Crystal & Symmetry & System & Method & Remark & Result & measured \\
\hline
Pb4 S1 Se4 Sn2 Te1 & Amm2 & - & MACE-MPA-0 (machine-learned potential) & - & atomic volume 30.1 Å3/atom & - \\
Ga2 In1 N6 Sc3 & Cm & Pb-on-In substitution, 1 of 4 replaced & r2SCAN & doubtful & total magnetization of the cell 0.996 Bohr magnetons & - \\
Ag1 Co2 Na1 O4 & C2/m & (010)-oriented surface, 5.7 Å thick & r2SCAN & - & EA 3.24 eV & - \\
ordered MgS$_{0.5}$Se$_{0.5}$ & R3m & (11$\bar{2}$0)-oriented surface, 6.1 Å thick & r2SCAN & - & calculated min. direct gap 3.468 eV & - \\
Mn1 Se1 & Fm$\bar{3}$m & (001)-oriented surface, 5.2 Å thick & PBE & not the ground state & workfunction 4.38 eV & - \\
Mo2 Sn1 Te8 W1 & Pm & - & PBE+D3(BJ) & - & density of states N(E) averaged over approximately E$_{F}$ ± 0.4 eV 0.485 states/eV per atom & - \\
Pd1 Pt1 Se4 & P2$_{1}$/c & (001)-oriented surface, 5.9 Å thick & PBE & doubtful: it includes the strain energy of another functional's geometry & surface energy σ 0.30 J m-2 & - \\
3R-WS2 & R3m & sheet, 4 layers & r2SCAN+rVV10 & - & calculated min. direct gap 1.804 eV & bulk WS2 (3R, R3m): smallest direct gap 2.06 eV (77 K, A exciton transition energy, exciton binding not added) \\